Simulation summary

Li2HfBr6 [P-31m] | HSE06+D3 | theoretical minimum direct energy gap: 4.14 eV | theoretical band gap including spin-orbit coupling: 3.72 eV | D_calc: 5.03 g/cm3 | ΔE vs. competing phases: 54 meV/atom
Tl2CdSiS4 [I-42m] | r²SCAN | atomic volume: 24.8 Å3/atom